First-principles data

Crystal & Space group & System & Method & Remark & Surface formation energy [J m-2] \\
\hline
(010) Hg2CdS3 surface & Imm2, #44 & 12.4 Å film & HISS & doubtful: it includes the strain energy of another functional's geometry & 0.25 \\
Cd2Hg2ZnSe5 & I-4m2 & (100) surface, 8.5 Å film & r2SCAN+rVV10 & doubtful: it includes the strain energy of another functional's geometry & 0.39 \\